{"formula": "Ca2BiO6As", "sg": "Cmc21", "case": "temperature: 300, mass of: Bi, mass: 40.0", "xc": "Boltzmann equation in r2SCAN+rVV10, with Bi's mass set to 40", "share of the heat-carrying phonons' scattering that is by four-phonon collisions at 300 K by the Boltzmann equation in r2SCAN, with one element's mass changed [%]": 11.0, "free path beyond which half of the heat is carried at 300 K by the Boltzmann equation in r2SCAN, with one element's mass changed [nm]": 17.9, "lattice thermal conductivity along a at 300 K by the Boltzmann equation in r2SCAN, with one element's mass changed [W/(m K)]": 2.30, "lattice thermal conductivity along b at 300 K by the Boltzmann equation in r2SCAN, with one element's mass changed [W/(m K)]": 1.52, "lattice thermal conductivity along c at 300 K by the Boltzmann equation in r2SCAN, with one element's mass changed [W/(m K)]": 3.45}